| formula | space group | system | method | remark | result |
|---|---|---|---|---|---|
| cubic Y₂O₃ | - | Ge dopant on an Y site, Y site surrounded by 6 O atoms averaging 2.28 Å away, m_tot(q = -2) = 1 μB, m_tot(q = -3) = 0 μB | DD-r2SCAN | such values missed their lab check | lattice relaxation energy in charge state -2, starting from the relaxed structure of charge state -3 0.96 eV; Huang–Rhys factor in charge state -2, starting from the geometry of charge state -3 23; effective phonon energy ħΩ in charge state -2, along the -2/-3 configuration coordinate 35 meV; lattice relaxation energy in charge state -3, starting from the relaxed structure of charge state -2 0.93 eV; Huang–Rhys factor in charge state -3, starting from the geometry of charge state -2 23; effective phonon energy ħΩ in charge state -3, along the -2/-3 configuration coordinate 34 meV |
| Si₂N₂O | Cmc2₁ | Co dopant on a Si site, overall spin moment 4 μB when the defect charge is -1, 3 μB when it is -2 | HISS | such values missed their lab check | lattice relaxation energy in charge state -1, starting from the relaxed structure of charge state -2 0.84 eV; Huang–Rhys factor in charge state -1, starting from the geometry of charge state -2 13; effective phonon energy ħΩ in charge state -1, along the -1/-2 configuration coordinate 56 meV; lattice relaxation energy in charge state -2, starting from the relaxed structure of charge state -1 0.81 eV; Huang–Rhys factor in charge state -2, starting from the geometry of charge state -1 13; effective phonon energy ħΩ in charge state -2, along the -1/-2 configuration coordinate 53 meV |
| w-AlN | - | complex of a Ca dopant on an Al site and a vacancy on the Al sublattice, total magnetic moment 1 μB for q = -1 and 2 μB for q = -2, metastable configuration at q = -2 | HISS | the pair isn't bound at some charges; such values missed their lab check | lattice relaxation energy in charge state -1, starting from the relaxed structure of charge state -2 1.34 eV; Huang–Rhys factor in charge state -1, starting from the geometry of charge state -2 27; effective phonon energy ħΩ in charge state -1, along the -1/-2 configuration coordinate 45 meV; lattice relaxation energy in charge state -2, starting from the relaxed structure of charge state -1 1.33 eV; Huang–Rhys factor in charge state -2, starting from the geometry of charge state -1 26; effective phonon energy ħΩ in charge state -2, along the -1/-2 configuration coordinate 47 meV |
| HfZrO₄ | Pc | Sr dopant on a Hf site, overall spin moment 1 μB when the defect charge is -1, 0 μB when it is -2 | DD-r2SCAN | one charge is never the lowest (negative U); from an extrapolated curve; such values missed their lab check | lattice relaxation energy in charge state -1, starting from the relaxed structure of charge state -2 1.34 eV; Huang–Rhys factor in charge state -1, starting from the geometry of charge state -2 37 |
| 4H-SiC | P6₃mc | complex of an As dopant on a Si site and H in an interstitial position, hexagonal Si site, spin moment 0 μB in charge state +2 and 1 μB in charge state +1, metastable in charge state +1 | HISS | one charge is never the lowest (negative U); the pair isn't bound at some charges; such values missed their lab check | lattice relaxation energy in charge state +2, starting from the relaxed structure of charge state +1 2.99 eV |
| zincblende GaAs | - | complex of a Se dopant on an As site and a vacancy on the As sublattice, overall spin moment 0 μB when the defect charge is +2, 1 μB when it is +1 | HISS | one charge is never the lowest (negative U); the pair isn't bound at some charges; such values missed their lab check | lattice relaxation energy in charge state +2, starting from the relaxed structure of charge state +1 0.55 eV; lattice relaxation energy in charge state +1, starting from the relaxed structure of charge state +2 0.60 eV |
| zincblende CdTe | - | Ge dopant on a Cd site, overall spin moment 0 μB when the defect charge is +2, 1 μB when it is +1 | HSE | such values missed their lab check | lattice relaxation energy in charge state +2, starting from the relaxed structure of charge state +1 0.37 eV; Huang–Rhys factor in charge state +2, starting from the geometry of charge state +1 26; effective phonon energy ħΩ in charge state +2, along the +2/+1 configuration coordinate 14 meV; lattice relaxation energy in charge state +1, starting from the relaxed structure of charge state +2 0.39 eV; Huang–Rhys factor in charge state +1, starting from the geometry of charge state +2 29; effective phonon energy ħΩ in charge state +1, along the +2/+1 configuration coordinate 13 meV |
| diamond cubic Si | Fd-3m | Ga on Si's site next to Ga on Si's site, net spin 0 μB at charge 0 and 1 μB at charge -1 | DD-r2SCAN | such values missed their lab check | lattice relaxation energy in charge state 0, starting from the relaxed structure of charge state -1 0.19 eV; Huang–Rhys factor in charge state 0, starting from the geometry of charge state -1 13; effective phonon energy ħΩ in charge state 0, along the 0/-1 configuration coordinate 15 meV; lattice relaxation energy in charge state -1, starting from the relaxed structure of charge state 0 0.32 eV; Huang–Rhys factor in charge state -1, starting from the geometry of charge state 0 14; effective phonon energy ħΩ in charge state -1, along the 0/-1 configuration coordinate 23 meV |
| c-In₂O₃ | - | N in an interstitial position, overall spin moment 2 μB when the defect charge is +1, 1 μB when it is 0 | HISS | such values missed their lab check | lattice relaxation energy in charge state +1, starting from the relaxed structure of charge state 0 1.30 eV; Huang–Rhys factor in charge state +1, starting from the geometry of charge state 0 35; effective phonon energy ħΩ in charge state +1, along the +1/0 configuration coordinate 34 meV; lattice relaxation energy in charge state 0, starting from the relaxed structure of charge state +1 1.43 eV; Huang–Rhys factor in charge state 0, starting from the geometry of charge state +1 34; effective phonon energy ħΩ in charge state 0, along the +1/0 configuration coordinate 40 meV |
| rhombohedral LaAlO₃ | - | H in an interstitial position, overall spin moment 1 μB when the defect charge is 0, 0 μB when it is -1 | DD-r2SCAN | one charge is never the lowest (negative U); such values missed their lab check | lattice relaxation energy in charge state 0, starting from the relaxed structure of charge state -1 1.44 eV; lattice relaxation energy in charge state -1, starting from the relaxed structure of charge state 0 2.11 eV |
| beta-Ga₂O₃ | C2/m | complex of a F dopant on an O site and a vacancy on the Ga sublattice, mean bond lengths 1.84 Å to the 4 O neighbours of the Ga site and 1.91 Å to the 3 Ga neighbours of the O site, net magnetization 1 μB at charge -1 and 0 μB at charge -2, metastable configuration of charge -1 | HISS | such values missed their lab check | lattice relaxation energy in charge state -1, starting from the relaxed structure of charge state -2 1.43 eV; Huang–Rhys factor in charge state -1, starting from the geometry of charge state -2 35; effective phonon energy ħΩ in charge state -1, along the -1/-2 configuration coordinate 36 meV; lattice relaxation energy in charge state -2, starting from the relaxed structure of charge state -1 1.53 eV; Huang–Rhys factor in charge state -2, starting from the geometry of charge state -1 34; effective phonon energy ħΩ in charge state -2, along the -1/-2 configuration coordinate 40 meV |
| InGaZnO₄ | P2/m | complex of a F dopant on an O site and F in an interstitial position, no cation disorder, O site with first shell of 2 Ga + 2 Zn at mean distance 1.99 Å, net spin moment 1 μB in charge state +1 and 0 μB in charge state 0 | HISS | such values missed their lab check | lattice relaxation energy in charge state +1, starting from the relaxed structure of charge state 0 1.23 eV; Huang–Rhys factor in charge state +1, starting from the geometry of charge state 0 45; effective phonon energy ħΩ in charge state +1, along the +1/0 configuration coordinate 24 meV; lattice relaxation energy in charge state 0, starting from the relaxed structure of charge state +1 1.85 eV; Huang–Rhys factor in charge state 0, starting from the geometry of charge state +1 50; effective phonon energy ħΩ in charge state 0, along the +1/0 configuration coordinate 34 meV |
| β-Si₃N₄ | - | complex of a Ti dopant on a Si site and H in an interstitial position, total magnetic moment 1 μB for q = -2 and 0 μB for q = -3, metastable configuration at q = -2 | DD-r2SCAN | a lower electronic state was found; the pair isn't bound at some charges; such values missed their lab check | lattice relaxation energy in charge state -2, starting from the relaxed structure of charge state -3 1.44 eV; Huang–Rhys factor in charge state -2, starting from the geometry of charge state -3 28; effective phonon energy ħΩ in charge state -2, along the -2/-3 configuration coordinate 47 meV; lattice relaxation energy in charge state -3, starting from the relaxed structure of charge state -2 1.26 eV; Huang–Rhys factor in charge state -3, starting from the geometry of charge state -2 23; effective phonon energy ħΩ in charge state -3, along the -2/-3 configuration coordinate 48 meV |
| zincite (ZnO) | - | Sb dopant on a Zn site, total magnetic moment 0 μB for q = +3 and 1 μB for q = +2, metastable configuration at q = +3 | HSE | one charge is never the lowest (negative U); such values missed their lab check | lattice relaxation energy in charge state +3, starting from the relaxed structure of charge state +2 0.96 eV; Huang–Rhys factor in charge state +3, starting from the geometry of charge state +2 18; effective phonon energy ħΩ in charge state +3, along the +3/+2 configuration coordinate 51 meV; effective phonon energy ħΩ in charge state +2, along the +3/+2 configuration coordinate 44 meV |
| low quartz (SiO₂) | - | complex of an Al dopant on a Si site and F in an interstitial position, overall spin moment 1 μB when the defect charge is -1, 0 μB when it is -2 | DD-r2SCAN | it has rearranged away from the named sites; the pair isn't bound at some charges; such values missed their lab check | lattice relaxation energy in charge state -1, starting from the relaxed structure of charge state -2 1.85 eV; lattice relaxation energy in charge state -2, starting from the relaxed structure of charge state -1 2.13 eV |
| MgO | Fm-3m | Pd dopant on a Mg site, overall spin moment 2 μB when the defect charge is 0, 1 μB when it is -1 | HISS | such values missed their lab check | lattice relaxation energy in charge state 0, starting from the relaxed structure of charge state -1 1.43 eV; Huang–Rhys factor in charge state 0, starting from the geometry of charge state -1 21; effective phonon energy ħΩ in charge state 0, along the 0/-1 configuration coordinate 62 meV; lattice relaxation energy in charge state -1, starting from the relaxed structure of charge state 0 1.48 eV; Huang–Rhys factor in charge state -1, starting from the geometry of charge state 0 22; effective phonon energy ħΩ in charge state -1, along the 0/-1 configuration coordinate 62 meV |
| monoclinic HfO2 | P21/c | F on O's site next to Ti on Hf's site, on the O site with 3 Hf neighbours at a mean 2.08 Å, net spin 0 μB at charge +1 and 1 μB at charge 0, in a metastable form at charge 0 | HISS | such values missed their lab check | lattice relaxation energy in charge state +1, starting from the relaxed structure of charge state 0 1.17 eV; Huang–Rhys factor in charge state +1, starting from the geometry of charge state 0 21; effective phonon energy ħΩ in charge state +1, along the +1/0 configuration coordinate 51 meV; lattice relaxation energy in charge state 0, starting from the relaxed structure of charge state +1 1.23 eV; Huang–Rhys factor in charge state 0, starting from the geometry of charge state +1 23; effective phonon energy ħΩ in charge state 0, along the +1/0 configuration coordinate 48 meV |
| α-Al2O3 | R-3c | C on O's site next to a vacancy of O, net spin 0 μB at charge +2 and 1 μB at charge +1, in a metastable form at charge +1 | DD-r2SCAN | it has rearranged away from the named sites; a lower electronic state was found; such values missed their lab check | lattice relaxation energy in charge state +2, starting from the relaxed structure of charge state +1 2.15 eV; Huang–Rhys factor in charge state +2, starting from the geometry of charge state +1 37; effective phonon energy ħΩ in charge state +2, along the +2/+1 configuration coordinate 53 meV; lattice relaxation energy in charge state +1, starting from the relaxed structure of charge state +2 3.43 eV; Huang–Rhys factor in charge state +1, starting from the geometry of charge state +2 63; effective phonon energy ħΩ in charge state +1, along the +2/+1 configuration coordinate 51 meV |
| monoclinic ZrO₂ | - | Pd dopant on a Zr site, total magnetic moment 2 μB for q = +2 and 1 μB for q = +1, metastable configuration at q = +1 | r²SCAN | the same atoms are lower as another defect; one charge would lose its carrier to a band; from an extrapolated curve; such values missed their lab check | lattice relaxation energy in charge state +2, starting from the relaxed structure of charge state +1 0.54 eV; Huang–Rhys factor in charge state +2, starting from the geometry of charge state +1 13 |
| wurtzite GaN | P6₃mc | complex of an As dopant on a N site and the N self-interstitial, overall spin moment 0 μB when the defect charge is +3, 1 μB when it is +2 | DD-r2SCAN | it has rearranged away from the named sites; one charge is never the lowest (negative U); such values missed their lab check | lattice relaxation energy in charge state +3, starting from the relaxed structure of charge state +2 1.64 eV |
| hexagonal GeO₂ | - | B dopant on a Ge site, total magnetic moment 2 μB for q = +1 and 1 μB for q = 0, metastable configuration at q = +1 | DD-r2SCAN | the same atoms are lower as another defect; such values missed their lab check | lattice relaxation energy in charge state +1, starting from the relaxed structure of charge state 0 1.34 eV; Huang–Rhys factor in charge state +1, starting from the geometry of charge state 0 38; effective phonon energy ħΩ in charge state +1, along the +1/0 configuration coordinate 31 meV; lattice relaxation energy in charge state 0, starting from the relaxed structure of charge state +1 1.75 eV; Huang–Rhys factor in charge state 0, starting from the geometry of charge state +1 38; effective phonon energy ħΩ in charge state 0, along the +1/0 configuration coordinate 42 meV |
| hafnon (HfSiO₄) | - | Si antisite on the Hf site, overall spin moment 1 μB when the defect charge is +1, 0 μB when it is 0 | HSE | the same atoms are lower as another defect; such values missed their lab check | lattice relaxation energy in charge state +1, starting from the relaxed structure of charge state 0 0.83 eV; Huang–Rhys factor in charge state +1, starting from the geometry of charge state 0 21; effective phonon energy ħΩ in charge state +1, along the +1/0 configuration coordinate 30 meV; lattice relaxation energy in charge state 0, starting from the relaxed structure of charge state +1 1.26 eV; Huang–Rhys factor in charge state 0, starting from the geometry of charge state +1 29; effective phonon energy ħΩ in charge state 0, along the +1/0 configuration coordinate 37 meV |
| hexagonal La₂O₃ | P-3m1 | Cu dopant on a La site, overall spin moment 1 μB when the defect charge is -1, 0 μB when it is -2 | DD-r2SCAN | it has rearranged away from the named sites; such values missed their lab check | lattice relaxation energy in charge state -1, starting from the relaxed structure of charge state -2 1.73 eV; lattice relaxation energy in charge state -2, starting from the relaxed structure of charge state -1 2.13 eV |
| cubic diamond (C) | - | substitutional O, overall spin moment 0 μB when the defect charge is +2, 1 μB when it is +1 | HSE | such values missed their lab check | lattice relaxation energy in charge state +2, starting from the relaxed structure of charge state +1 0.39 eV; Huang–Rhys factor in charge state +2, starting from the geometry of charge state +1 9.4; effective phonon energy ħΩ in charge state +2, along the +2/+1 configuration coordinate 41 meV; lattice relaxation energy in charge state +1, starting from the relaxed structure of charge state +2 0.84 eV; Huang–Rhys factor in charge state +1, starting from the geometry of charge state +2 11; effective phonon energy ħΩ in charge state +1, along the +2/+1 configuration coordinate 79 meV |
| ZrSiO₄ | I4₁/amd | vacancy on the O sublattice, overall spin moment 0 μB when the defect charge is 0, 1 μB when it is -1 | r²SCAN | from an extrapolated curve; such values missed their lab check | lattice relaxation energy in charge state -1, starting from the relaxed structure of charge state 0 0.60 eV; Huang–Rhys factor in charge state -1, starting from the geometry of charge state 0 13 |
| tetragonal SrTiO₃ | - | Rh dopant on a Ti site, overall spin moment 2 μB when the defect charge is +1, 1 μB when it is 0 | DD-r2SCAN | depends on the cell's size; may include a distortion of the host itself; such values missed their lab check | lattice relaxation energy in charge state +1, starting from the relaxed structure of charge state 0 0.84 eV; Huang–Rhys factor in charge state +1, starting from the geometry of charge state 0 16; effective phonon energy ħΩ in charge state +1, along the +1/0 configuration coordinate 40 meV; lattice relaxation energy in charge state 0, starting from the relaxed structure of charge state +1 0.89 eV; Huang–Rhys factor in charge state 0, starting from the geometry of charge state +1 17; effective phonon energy ħΩ in charge state 0, along the +1/0 configuration coordinate 42 meV |
| BN | F-43m | interstitial B, net spin 0 μB at charge +3 and 1 μB at charge +2 | r²SCAN | one charge is never the lowest (negative U); from an extrapolated curve; such values missed their lab check | lattice relaxation energy in charge state +2, starting from the relaxed structure of charge state +3 2.54 eV |
| rutile SnO₂ | - | Sc dopant on a Sn site, overall spin moment 2 μB when the defect charge is +1, 1 μB when it is 0 | DD-r2SCAN | from an extrapolated curve; such values missed their lab check | lattice relaxation energy in charge state +1, starting from the relaxed structure of charge state 0 1.27 eV; Huang–Rhys factor in charge state +1, starting from the geometry of charge state 0 39 |
| 2H-WSe2 | P63/mmc | interstitial H, net spin 0 μB at charge +1 and 1 μB at charge 0 | DD-r2SCAN | from an extrapolated curve; such values missed their lab check | lattice relaxation energy in charge state 0, starting from the relaxed structure of charge state +1 0.20 eV; Huang–Rhys factor in charge state 0, starting from the geometry of charge state +1 17 |
| cubic GaP | - | Zr dopant on a Ga site, overall spin moment 1 μB when the defect charge is 0, 2 μB when it is -1 | DD-r2SCAN | such values missed their lab check | lattice relaxation energy in charge state 0, starting from the relaxed structure of charge state -1 0.07 eV; Huang–Rhys factor in charge state 0, starting from the geometry of charge state -1 3.0; effective phonon energy ħΩ in charge state 0, along the 0/-1 configuration coordinate 20 meV; lattice relaxation energy in charge state -1, starting from the relaxed structure of charge state 0 0.07 eV; Huang–Rhys factor in charge state -1, starting from the geometry of charge state 0 2.9; effective phonon energy ħΩ in charge state -1, along the 0/-1 configuration coordinate 21 meV |
| rutile TiO2 | P42/mnm | Mn on Ti's site, net spin 4 μB at charge -1 and 5 μB at charge -2 | r²SCAN | depends on the cell's size; from an extrapolated curve; such values missed their lab check | lattice relaxation energy in charge state -2, starting from the relaxed structure of charge state -1 0.83 eV; Huang–Rhys factor in charge state -2, starting from the geometry of charge state -1 18 |